Calculated properties

Formula & Symmetry & Theory & Result \\
\hline
BaCu$_{8}$As$_{4}$ & #87 & r²SCAN & interband ε2 (0.5 eV) 32; interband ε2 (0.75 eV) 11; interband ε2 (1 eV) 10; interband ε2 (1.25 eV) 12; interband ε2 (1.5 eV) 17; interband ε2 (2 eV) 13 \\
Ba$_{2}$In$_{3}$Sn$_{2}$ & #12 & r²SCAN & resistivity times mean free path along worst axis 78.3 ×10⁻¹⁶ Ω m² \\
Na$_{3}$VOS$_{3}$ & #36 & r²SCAN & field gradient Vzz (V) 1.72 ×10²¹ V/m²; field gradient's asymmetry (V) 0.60; quadrupole coupling size (V) 2.16 MHz; highest NQR line (V) 0.446 MHz; field gradient Vzz (O) -0.45 ×10²¹ V/m²; field gradient's asymmetry (O) 0.66 \\
Hf$_{6}$Co$_{5}$Ir & #71 & r²SCAN & site moments (Ir) 0.23 μB \\
KYSiSe4 & P21 & r2SCAN+rVV10 & mean Bader charge (K) 0.84 e; mean Bader charge (Y) 1.98 e; mean Bader charge (Si) 2.27 e; mean Bader charge (Se) -1.27 e \\
LaNi$_{2}$ & #141 & r²SCAN & field gradient Vzz (La) 5.30 ×10²¹ V/m²; field gradient's asymmetry (La) 0.00; quadrupole coupling size (La) 26.4 MHz; highest NQR line (La) 5.66 MHz; field gradient Vzz (Ni) 1.21 ×10²¹ V/m²; field gradient's asymmetry (Ni) 0.09 \\
ZnSnTeO6 & P-31c & HSE06 & theoretical band gap 3.33 eV \\
Y$_{4}$Fe$_{3}$IrSi$_{4}$ & #115 & r²SCAN & net spin moment (with spin-orbit coupling) 0.71 μB per formula unit \\
BaAu$_{2}$O$_{2}$ & #141 & r²SCAN & distance to the next valence band 0.00 eV \\
NaPtNpO$_{6}$ & #163 & r²SCAN & volume 13.7 Å³/atom \\
vacancy-ordered double perovskite caesium hafnium chloride & - & r2SCAN+rVV10 shifted to the HSE06 gap & refractive index at long wavelengths 1.76; electronic permittivity 3.10; refractive index at 589 nm 1.79; Abbe number 36; onset of direct absorption at 1 per μm 5.66 eV; theoretical onset above band gap 0.13 eV \\
CaLaNi$_{4}$In$_{2}$ & #25 & r²SCAN & volume 18.7 Å³/atom \\